Sn3As4 (P-43m)
functional: r2SCAN+rVV10
Wulff shape elongation: 1
flatness of the crystal's equilibrium form: 1
Wulff area ratio A_{hkl}/A_total for the dominant form: 67 %
average surface energy γ_avg of the Wulff particle: 0.627 J/m2
formation energy at a particle size of 5 nm: 0.072 eV/atom
sphericity of the equilibrium crystal shape: 0.91